Simulation summary

| Formula | Case | Functional | Remark | Potential energy with respect to the substrate at rest and the projectile at infinite separation [eV] |
|---|---|---|---|---|
| (2×1)-reconstructed silicon (100) surface with one hydrogen atom bonded to each dimer atom | one impact of a neutral 25 eV Ar atom, incident along the normal, aimed at a point 0.1 Å from the middle of the widest gap between the top atoms, on a line that passes 1.91 Å from Si 1.2 Å below the top and 0.15 Å from Si 2.5 Å below the top, slab at 0 K, at the moment of the greatest force on the projectile | r2SCAN+rVV10 on r2SCAN geometries | not checked against measurements; one trajectory, not a mean | 13.55 |
| surface-fluorinated monoclinic HfO₂(1̄11) (F areal density 18.3 nm⁻²) | one impact of a neutral 25 eV Ar atom, incident along the normal, aimed at a point 0.1 Å from the highest atom, which is F, on a line that passes 0.08 Å from F 1.8 Å above the top and 0.69 Å from Hf at the top, slab at 0 K, at the moment of the greatest force on the projectile | PBEsol on r2SCAN geometries | not checked against measurements; one trajectory, not a mean | 11.57 |
| clean (111)-oriented platinum surface | one impact of a neutral 14.3 eV Xe atom, incident at 45° from the normal, on a line that passes 0.88 Å from Pt at the top and 1.29 Å from Pt at the top, slab at 0 K, at the moment of the greatest force on the projectile | r2SCAN+rVV10 on r2SCAN geometries | not checked against measurements; one trajectory, not a mean | 6.56 |
| clean (100)-oriented tungsten surface | one impact of a neutral 8 eV He atom, incident along the normal, on a line that passes 0.46 Å from W at the top and 1.80 Å from W 1.5 Å below the top, slab at 0 K, at the moment of the greatest force on the projectile | r2SCAN+rVV10 on r2SCAN geometries | not checked against measurements; one trajectory, not a mean | 7.12 |